Simulation summary

Q: What does DFT (r2SCAN) give for Gd3FeO6 in Cmc21 (remark: without scattering by spins)?
A: The lattice thermal conductivity along a at 300 K by the Boltzmann equation in r2SCAN is 4.38 W/(m K), the lattice thermal conductivity along b at 300 K by the Boltzmann equation in r2SCAN is 3.73 W/(m K), the lattice thermal conductivity along c at 300 K by the Boltzmann equation in r2SCAN is 5.95 W/(m K), the mean lattice thermal conductivity with one isotope of each element at 300 K by the Boltzmann equation in r2SCAN is 4.70 W/(m K) and the lattice thermal conductivity in its best direction at 300 K by the Boltzmann equation in r2SCAN is 5.95 W/(m K).

Task: estimate the DFT (r2SCAN) result for Y2FeSbO7 in Imma (remark: without scattering by spins).
Answer: lattice thermal conductivity along a at 300 K by the Boltzmann equation in r2SCAN 1.99 W/(m K), lattice thermal conductivity along b at 300 K by the Boltzmann equation in r2SCAN 2.26 W/(m K), lattice thermal conductivity along c at 300 K by the Boltzmann equation in r2SCAN 2.33 W/(m K), mean lattice thermal conductivity with one isotope of each element at 300 K by the Boltzmann equation in r2SCAN 2.19 W/(m K) and lattice thermal conductivity in its best direction at 300 K by the Boltzmann equation in r2SCAN 2.33 W/(m K)

Task: estimate the DFT (r2SCAN) result for Cu2HgSiSeS3 in Cm.
Answer: lattice thermal conductivity along a at 300 K by the Boltzmann equation in r2SCAN 1.60 W/(m K), lattice thermal conductivity along b at 300 K by the Boltzmann equation in r2SCAN 1.56 W/(m K), lattice thermal conductivity along c at 300 K by the Boltzmann equation in r2SCAN 1.10 W/(m K), free path beyond which half of the heat is carried at 300 K by the Boltzmann equation in r2SCAN 49.2 nm, mean lattice thermal conductivity with one isotope of each element at 300 K by the Boltzmann equation in r2SCAN 1.34 W/(m K) and share of the heat-carrying phonons' scattering that is by four-phonon collisions at 300 K by the Boltzmann equation in r2SCAN 26.4 %

Q: What does r²SCAN+rVV10 give for Hg2BeTe3 in Cc?
A: The lattice thermal conductivity along a at 300 K by the Boltzmann equation in r2SCAN is 0.69 W/(m K), the lattice thermal conductivity along b at 300 K by the Boltzmann equation in r2SCAN is 0.63 W/(m K), the lattice thermal conductivity along c at 300 K by the Boltzmann equation in r2SCAN is 0.75 W/(m K), the free path beyond which half of the heat is carried at 300 K by the Boltzmann equation in r2SCAN is 50.4 nm, the mean lattice thermal conductivity with one isotope of each element at 300 K by the Boltzmann equation in r2SCAN is 0.71 W/(m K) and the share of the heat-carrying phonons' scattering that is by four-phonon collisions at 300 K by the Boltzmann equation in r2SCAN is 29.4 %.

Q: What does r²SCAN+D4 give for LuSbS3 in P21/m?
A: The lattice thermal conductivity along a at 300 K by the Boltzmann equation in r2SCAN is 5.27 W/(m K), the lattice thermal conductivity along b at 300 K by the Boltzmann equation in r2SCAN is 7.73 W/(m K), the lattice thermal conductivity along c at 300 K by the Boltzmann equation in r2SCAN is 0.93 W/(m K), the share of the heat-carrying phonons' scattering that is by four-phonon collisions at 300 K by the Boltzmann equation in r2SCAN is 4.4 %, the free path beyond which half of the heat is carried at 300 K by the Boltzmann equation in r2SCAN is 54.4 nm and the mean lattice thermal conductivity with one isotope of each element at 300 K by the Boltzmann equation in r2SCAN is 4.66 W/(m K).

Task: estimate the DFT (r2SCAN) result for In6TeO12 in R-3.
Answer: lattice thermal conductivity along a at 300 K by the Boltzmann equation in r2SCAN 4.74 W/(m K), lattice thermal conductivity along b at 300 K by the Boltzmann equation in r2SCAN 4.74 W/(m K), lattice thermal conductivity along c at 300 K by the Boltzmann equation in r2SCAN 6.22 W/(m K), free path beyond which half of the heat is carried at 300 K by the Boltzmann equation in r2SCAN 75.7 nm, mean lattice thermal conductivity with one isotope of each element at 300 K by the Boltzmann equation in r2SCAN 5.24 W/(m K) and share of the heat-carrying phonons' scattering that is by four-phonon collisions at 300 K by the Boltzmann equation in r2SCAN 12.0 %

Task: estimate the DFT (r2SCAN) result for lithium borocarbide (LiBC) in P63/mmc.
Answer: lattice thermal conductivity along a at 300 K by the Boltzmann equation in r2SCAN 129.39 W/(m K), lattice thermal conductivity along b at 300 K by the Boltzmann equation in r2SCAN 129.39 W/(m K), lattice thermal conductivity along c at 300 K by the Boltzmann equation in r2SCAN 27.11 W/(m K), free path beyond which half of the heat is carried at 300 K by the Boltzmann equation in r2SCAN 40.9 nm, mean lattice thermal conductivity with one isotope of each element at 300 K by the Boltzmann equation in r2SCAN 108.19 W/(m K) and share of the heat-carrying phonons' scattering that is by four-phonon collisions at 300 K by the Boltzmann equation in r2SCAN 11.0 %

Task: estimate the r²SCAN+rVV10 result for MgZn3Te4 in I-42m.
Answer: lattice thermal conductivity along a at 300 K by the Boltzmann equation in r2SCAN 13.15 W/(m K), lattice thermal conductivity along b at 300 K by the Boltzmann equation in r2SCAN 13.15 W/(m K), lattice thermal conductivity along c at 300 K by the Boltzmann equation in r2SCAN 12.75 W/(m K), free path beyond which half of the heat is carried at 300 K by the Boltzmann equation in r2SCAN 403.4 nm, mean lattice thermal conductivity with one isotope of each element at 300 K by the Boltzmann equation in r2SCAN 13.41 W/(m K) and share of the heat-carrying phonons' scattering that is by four-phonon collisions at 300 K by the Boltzmann equation in r2SCAN 20.8 %

Task: estimate the DFT (r2SCAN) result for α-boron in R-3m.
Answer: lattice thermal conductivity along a at 300 K by the Boltzmann equation in r2SCAN 89.16 W/(m K), lattice thermal conductivity along b at 300 K by the Boltzmann equation in r2SCAN 89.16 W/(m K), lattice thermal conductivity along c at 300 K by the Boltzmann equation in r2SCAN 172.09 W/(m K), free path beyond which half of the heat is carried at 300 K by the Boltzmann equation in r2SCAN 254.0 nm, mean lattice thermal conductivity with one isotope of each element at 300 K by the Boltzmann equation in r2SCAN 136.39 W/(m K) and share of the heat-carrying phonons' scattering that is by four-phonon collisions at 300 K by the Boltzmann equation in r2SCAN 1.2 %
When B (phase not stated) is measured, the thermal conductivity is 27.6 W/(m K) (300 K) and the thermal conductivity is 27 W/(m K) (300 K).

Q: What does DFT (r2SCAN) give for ordered Mg0.5Zn0.5Te0.5Se0.5 in P3m1?
A: The lattice thermal conductivity along a at 300 K by the Boltzmann equation in r2SCAN is 14.95 W/(m K), the lattice thermal conductivity along b at 300 K by the Boltzmann equation in r2SCAN is 14.95 W/(m K), the lattice thermal conductivity along c at 300 K by the Boltzmann equation in r2SCAN is 10.68 W/(m K), the free path beyond which half of the heat is carried at 300 K by the Boltzmann equation in r2SCAN is 117.0 nm, the mean lattice thermal conductivity with one isotope of each element at 300 K by the Boltzmann equation in r2SCAN is 14.20 W/(m K) and the share of the heat-carrying phonons' scattering that is by four-phonon collisions at 300 K by the Boltzmann equation in r2SCAN is 15.8 %.

Task: estimate the DFT (r2SCAN) result for baddeleyite-type niobium oxynitride in P21/c.
Answer: lattice thermal conductivity along a at 300 K by the Boltzmann equation in r2SCAN 19.34 W/(m K), lattice thermal conductivity along b at 300 K by the Boltzmann equation in r2SCAN 20.46 W/(m K), lattice thermal conductivity along c at 300 K by the Boltzmann equation in r2SCAN 19.15 W/(m K), free path beyond which half of the heat is carried at 300 K by the Boltzmann equation in r2SCAN 51.8 nm, mean lattice thermal conductivity with one isotope of each element at 300 K by the Boltzmann equation in r2SCAN 19.71 W/(m K) and share of the heat-carrying phonons' scattering that is by four-phonon collisions at 300 K by the Boltzmann equation in r2SCAN 2.4 %

Q: What does DFT (r2SCAN) give for zinc hexafluorogermanate (ZnGeF6) in R-3?
A: The lattice thermal conductivity along a at 300 K by the Boltzmann equation in r2SCAN is 5.15 W/(m K), the lattice thermal conductivity along b at 300 K by the Boltzmann equation in r2SCAN is 5.15 W/(m K), the lattice thermal conductivity along c at 300 K by the Boltzmann equation in r2SCAN is 7.05 W/(m K), the free path beyond which half of the heat is carried at 300 K by the Boltzmann equation in r2SCAN is 20.3 nm, the mean lattice thermal conductivity with one isotope of each element at 300 K by the Boltzmann equation in r2SCAN is 5.81 W/(m K) and the share of the heat-carrying phonons' scattering that is by four-phonon collisions at 300 K by the Boltzmann equation in r2SCAN is 11.1 %.

Q: What does DFT (r2SCAN) give for HfSnO4 in Cmmm?
A: The lattice thermal conductivity along a at 300 K by the Boltzmann equation in r2SCAN is 27.13 W/(m K), the lattice thermal conductivity along b at 300 K by the Boltzmann equation in r2SCAN is 25.41 W/(m K), the lattice thermal conductivity along c at 300 K by the Boltzmann equation in r2SCAN is 46.77 W/(m K), the free path beyond which half of the heat is carried at 300 K by the Boltzmann equation in r2SCAN is 75.7 nm, the mean lattice thermal conductivity with one isotope of each element at 300 K by the Boltzmann equation in r2SCAN is 33.73 W/(m K) and the share of the heat-carrying phonons' scattering that is by four-phonon collisions at 300 K by the Boltzmann equation in r2SCAN is 3.6 %.

Task: estimate the DFT (r2SCAN) result for aluminate sodalite Sr4Al6O12S.
Answer: lattice thermal conductivity along a at 300 K by the Boltzmann equation in r2SCAN 1.79 W/(m K), lattice thermal conductivity along b at 300 K by the Boltzmann equation in r2SCAN 1.79 W/(m K), lattice thermal conductivity along c at 300 K by the Boltzmann equation in r2SCAN 1.79 W/(m K), free path beyond which half of the heat is carried at 300 K by the Boltzmann equation in r2SCAN 2.4 nm, mean lattice thermal conductivity with one isotope of each element at 300 K by the Boltzmann equation in r2SCAN 1.81 W/(m K) and share of the heat-carrying phonons' scattering that is by four-phonon collisions at 300 K by the Boltzmann equation in r2SCAN 24.5 %

Task: estimate the r²SCAN+rVV10 result for Cu3AsTe4 in I-42m (remark: without scattering by electrons; metallic, and in good metals electrons carry most of the heat; the lattice part leaves out scattering by electrons, so may be too high).
Answer: lattice thermal conductivity along a at 300 K by the Boltzmann equation in r2SCAN 6.99 W/(m K), lattice thermal conductivity along b at 300 K by the Boltzmann equation in r2SCAN 6.99 W/(m K), lattice thermal conductivity along c at 300 K by the Boltzmann equation in r2SCAN 5.51 W/(m K), mean lattice thermal conductivity with one isotope of each element at 300 K by the Boltzmann equation in r2SCAN 6.60 W/(m K) and lattice thermal conductivity in its best direction at 300 K by the Boltzmann equation in r2SCAN 6.99 W/(m K)
Measurements on Cu3AsTe4 (phase not stated) find a thermal conductivity of 5.9 W/(m K) (300 K).

Task: estimate the r²SCAN+rVV10 result for ordered GaTe0.25Se0.75 in P63mc.
Answer: lattice thermal conductivity along a at 300 K by the Boltzmann equation in r2SCAN 17.88 W/(m K), lattice thermal conductivity along b at 300 K by the Boltzmann equation in r2SCAN 17.88 W/(m K), lattice thermal conductivity along c at 300 K by the Boltzmann equation in r2SCAN 0.82 W/(m K), free path beyond which half of the heat is carried at 300 K by the Boltzmann equation in r2SCAN 108.0 nm, mean lattice thermal conductivity with one isotope of each element at 300 K by the Boltzmann equation in r2SCAN 12.77 W/(m K) and share of the heat-carrying phonons' scattering that is by four-phonon collisions at 300 K by the Boltzmann equation in r2SCAN 9.0 %

Task: estimate the r²SCAN+rVV10 result for ZrGe2O6 in P-31m.
Answer: lattice thermal conductivity along a at 300 K by the Boltzmann equation in r2SCAN 19.15 W/(m K), lattice thermal conductivity along b at 300 K by the Boltzmann equation in r2SCAN 19.15 W/(m K), lattice thermal conductivity along c at 300 K by the Boltzmann equation in r2SCAN 17.27 W/(m K), free path beyond which half of the heat is carried at 300 K by the Boltzmann equation in r2SCAN 57.6 nm, mean lattice thermal conductivity with one isotope of each element at 300 K by the Boltzmann equation in r2SCAN 19.02 W/(m K) and share of the heat-carrying phonons' scattering that is by four-phonon collisions at 300 K by the Boltzmann equation in r2SCAN 2.2 %

Q: What does DFT (r2SCAN) give for orthorhombic perovskite barium cerate in Pnma?
A: The lattice thermal conductivity along a at 300 K by the Boltzmann equation in r2SCAN is 1.93 W/(m K), the lattice thermal conductivity along b at 300 K by the Boltzmann equation in r2SCAN is 1.80 W/(m K), the lattice thermal conductivity along c at 300 K by the Boltzmann equation in r2SCAN is 1.96 W/(m K), the free path beyond which half of the heat is carried at 300 K by the Boltzmann equation in r2SCAN is 14.0 nm, the mean lattice thermal conductivity with one isotope of each element at 300 K by the Boltzmann equation in r2SCAN is 1.90 W/(m K) and the share of the heat-carrying phonons' scattering that is by four-phonon collisions at 300 K by the Boltzmann equation in r2SCAN is 17.9 %.

Q: What does r²SCAN+rVV10 give for ZnAlSbTe in R3m?
A: The lattice thermal conductivity along a at 300 K by the Boltzmann equation in r2SCAN is 16.90 W/(m K), the lattice thermal conductivity along b at 300 K by the Boltzmann equation in r2SCAN is 16.90 W/(m K), the lattice thermal conductivity along c at 300 K by the Boltzmann equation in r2SCAN is 15.23 W/(m K), the free path beyond which half of the heat is carried at 300 K by the Boltzmann equation in r2SCAN is 98.4 nm, the mean lattice thermal conductivity with one isotope of each element at 300 K by the Boltzmann equation in r2SCAN is 16.92 W/(m K) and the share of the heat-carrying phonons' scattering that is by four-phonon collisions at 300 K by the Boltzmann equation in r2SCAN is 16.0 %.

Task: estimate the DFT (r2SCAN) result for In3AsTe3 in Cm (remark: without scattering by electrons).
Answer: lattice thermal conductivity along a at 300 K by the Boltzmann equation in r2SCAN 1.94 W/(m K), lattice thermal conductivity along b at 300 K by the Boltzmann equation in r2SCAN 3.48 W/(m K), lattice thermal conductivity along c at 300 K by the Boltzmann equation in r2SCAN 1.87 W/(m K), mean lattice thermal conductivity with one isotope of each element at 300 K by the Boltzmann equation in r2SCAN 2.43 W/(m K) and lattice thermal conductivity in its best direction at 300 K by the Boltzmann equation in r2SCAN 3.48 W/(m K)

Task: estimate the r²SCAN+rVV10 result for CdAlBiTe in R3m.
Answer: lattice thermal conductivity along a at 300 K by the Boltzmann equation in r2SCAN 6.50 W/(m K), lattice thermal conductivity along b at 300 K by the Boltzmann equation in r2SCAN 6.50 W/(m K), lattice thermal conductivity along c at 300 K by the Boltzmann equation in r2SCAN 5.76 W/(m K), free path beyond which half of the heat is carried at 300 K by the Boltzmann equation in r2SCAN 89.5 nm, mean lattice thermal conductivity with one isotope of each element at 300 K by the Boltzmann equation in r2SCAN 6.33 W/(m K) and share of the heat-carrying phonons' scattering that is by four-phonon collisions at 300 K by the Boltzmann equation in r2SCAN 27.0 %

Task: estimate the DFT (r2SCAN) result for Li2Si2O5 in Ccc2.
Answer: lattice thermal conductivity along a at 300 K by the Boltzmann equation in r2SCAN 8.33 W/(m K), lattice thermal conductivity along b at 300 K by the Boltzmann equation in r2SCAN 6.69 W/(m K), lattice thermal conductivity along c at 300 K by the Boltzmann equation in r2SCAN 11.13 W/(m K), free path beyond which half of the heat is carried at 300 K by the Boltzmann equation in r2SCAN 76.1 nm, mean lattice thermal conductivity with one isotope of each element at 300 K by the Boltzmann equation in r2SCAN 8.78 W/(m K) and share of the heat-carrying phonons' scattering that is by four-phonon collisions at 300 K by the Boltzmann equation in r2SCAN 15.0 %

Task: estimate the DFT (r2SCAN) result for MgZn2N2 in P-3m1.
Answer: lattice thermal conductivity along a at 300 K by the Boltzmann equation in r2SCAN 3.60 W/(m K), lattice thermal conductivity along b at 300 K by the Boltzmann equation in r2SCAN 3.60 W/(m K), lattice thermal conductivity along c at 300 K by the Boltzmann equation in r2SCAN 3.77 W/(m K), free path beyond which half of the heat is carried at 300 K by the Boltzmann equation in r2SCAN 6.1 nm, mean lattice thermal conductivity with one isotope of each element at 300 K by the Boltzmann equation in r2SCAN 3.68 W/(m K) and share of the heat-carrying phonons' scattering that is by four-phonon collisions at 300 K by the Boltzmann equation in r2SCAN 23.4 %

Q: What does r²SCAN+rVV10 give for AgMg2InTe4 in I-42m?
A: The lattice thermal conductivity along a at 300 K by the Boltzmann equation in r2SCAN is 2.53 W/(m K), the lattice thermal conductivity along b at 300 K by the Boltzmann equation in r2SCAN is 2.53 W/(m K), the lattice thermal conductivity along c at 300 K by the Boltzmann equation in r2SCAN is 2.37 W/(m K), the free path beyond which half of the heat is carried at 300 K by the Boltzmann equation in r2SCAN is 74.9 nm, the mean lattice thermal conductivity with one isotope of each element at 300 K by the Boltzmann equation in r2SCAN is 2.50 W/(m K) and the share of the heat-carrying phonons' scattering that is by four-phonon collisions at 300 K by the Boltzmann equation in r2SCAN is 29.2 %.

Task: estimate the DFT (r2SCAN) result for ordered Mg0.25Cd0.5Zn0.25O in Imma.
Answer: lattice thermal conductivity along a at 300 K by the Boltzmann equation in r2SCAN 5.31 W/(m K), lattice thermal conductivity along b at 300 K by the Boltzmann equation in r2SCAN 4.93 W/(m K), lattice thermal conductivity along c at 300 K by the Boltzmann equation in r2SCAN 4.70 W/(m K), free path beyond which half of the heat is carried at 300 K by the Boltzmann equation in r2SCAN 41.2 nm, mean lattice thermal conductivity with one isotope of each element at 300 K by the Boltzmann equation in r2SCAN 5.01 W/(m K) and share of the heat-carrying phonons' scattering that is by four-phonon collisions at 300 K by the Boltzmann equation in r2SCAN 11.4 %

Q: What does r²SCAN+rVV10 give for hafnium molybdate (HfMo2O8) in C2/m?
A: The lattice thermal conductivity along a at 300 K by the Boltzmann equation in r2SCAN is 2.14 W/(m K), the lattice thermal conductivity along b at 300 K by the Boltzmann equation in r2SCAN is 3.07 W/(m K), the lattice thermal conductivity along c at 300 K by the Boltzmann equation in r2SCAN is 1.54 W/(m K), the free path beyond which half of the heat is carried at 300 K by the Boltzmann equation in r2SCAN is 10.6 nm, the mean lattice thermal conductivity with one isotope of each element at 300 K by the Boltzmann equation in r2SCAN is 2.26 W/(m K) and the share of the heat-carrying phonons' scattering that is by four-phonon collisions at 300 K by the Boltzmann equation in r2SCAN is 24.1 %.

Task: estimate the r²SCAN+rVV10 result for silicon monotelluride (SiTe) in Cmc21.
Answer: lattice thermal conductivity along a at 300 K by the Boltzmann equation in r2SCAN 13.24 W/(m K), lattice thermal conductivity along b at 300 K by the Boltzmann equation in r2SCAN 1.58 W/(m K), lattice thermal conductivity along c at 300 K by the Boltzmann equation in r2SCAN 13.88 W/(m K), free path beyond which half of the heat is carried at 300 K by the Boltzmann equation in r2SCAN 27.9 nm, mean lattice thermal conductivity with one isotope of each element at 300 K by the Boltzmann equation in r2SCAN 10.07 W/(m K) and share of the heat-carrying phonons' scattering that is by four-phonon collisions at 300 K by the Boltzmann equation in r2SCAN 10.0 %

Q: What does DFT (r2SCAN) give for scheelite-type neodymium(III) arsenate?
A: The lattice thermal conductivity along a at 300 K by the Boltzmann equation in r2SCAN is 9.42 W/(m K), the lattice thermal conductivity along b at 300 K by the Boltzmann equation in r2SCAN is 9.42 W/(m K), the lattice thermal conductivity along c at 300 K by the Boltzmann equation in r2SCAN is 6.83 W/(m K), the free path beyond which half of the heat is carried at 300 K by the Boltzmann equation in r2SCAN is 41.9 nm, the mean lattice thermal conductivity with one isotope of each element at 300 K by the Boltzmann equation in r2SCAN is 8.65 W/(m K) and the share of the heat-carrying phonons' scattering that is by four-phonon collisions at 300 K by the Boltzmann equation in r2SCAN is 2.8 %.

Task: estimate the DFT (r2SCAN) result for Li2HgSiTe4 in I-42m.
Answer: lattice thermal conductivity along a at 300 K by the Boltzmann equation in r2SCAN 1.71 W/(m K), lattice thermal conductivity along b at 300 K by the Boltzmann equation in r2SCAN 1.71 W/(m K), lattice thermal conductivity along c at 300 K by the Boltzmann equation in r2SCAN 1.20 W/(m K), free path beyond which half of the heat is carried at 300 K by the Boltzmann equation in r2SCAN 36.6 nm, mean lattice thermal conductivity with one isotope of each element at 300 K by the Boltzmann equation in r2SCAN 1.56 W/(m K) and share of the heat-carrying phonons' scattering that is by four-phonon collisions at 300 K by the Boltzmann equation in r2SCAN 21.9 %

Task: estimate the DFT (r2SCAN) result for strontium aluminate (SrAl2O4) in P63.
Answer: lattice thermal conductivity along a at 300 K by the Boltzmann equation in r2SCAN 1.40 W/(m K), lattice thermal conductivity along b at 300 K by the Boltzmann equation in r2SCAN 1.40 W/(m K), lattice thermal conductivity along c at 300 K by the Boltzmann equation in r2SCAN 1.99 W/(m K), free path beyond which half of the heat is carried at 300 K by the Boltzmann equation in r2SCAN 2.2 nm, mean lattice thermal conductivity with one isotope of each element at 300 K by the Boltzmann equation in r2SCAN 1.61 W/(m K) and share of the heat-carrying phonons' scattering that is by four-phonon collisions at 300 K by the Boltzmann equation in r2SCAN 13.8 %

Task: estimate the r²SCAN+rVV10 result for ordered Hg0.25Zn0.75Te in Pmn21.
Answer: lattice thermal conductivity along a at 300 K by the Boltzmann equation in r2SCAN 2.48 W/(m K), lattice thermal conductivity along b at 300 K by the Boltzmann equation in r2SCAN 2.05 W/(m K), lattice thermal conductivity along c at 300 K by the Boltzmann equation in r2SCAN 2.89 W/(m K), free path beyond which half of the heat is carried at 300 K by the Boltzmann equation in r2SCAN 91.2 nm, mean lattice thermal conductivity with one isotope of each element at 300 K by the Boltzmann equation in r2SCAN 2.50 W/(m K) and share of the heat-carrying phonons' scattering that is by four-phonon collisions at 300 K by the Boltzmann equation in r2SCAN 22.5 %

Q: What does DFT (r2SCAN) give for Sc3AlO6 in Cmc21?
A: The lattice thermal conductivity along a at 300 K by the Boltzmann equation in r2SCAN is 4.63 W/(m K), the lattice thermal conductivity along b at 300 K by the Boltzmann equation in r2SCAN is 3.19 W/(m K), the lattice thermal conductivity along c at 300 K by the Boltzmann equation in r2SCAN is 5.65 W/(m K), the free path beyond which half of the heat is carried at 300 K by the Boltzmann equation in r2SCAN is 17.0 nm, the mean lattice thermal conductivity with one isotope of each element at 300 K by the Boltzmann equation in r2SCAN is 4.49 W/(m K) and the share of the heat-carrying phonons' scattering that is by four-phonon collisions at 300 K by the Boltzmann equation in r2SCAN is 9.2 %.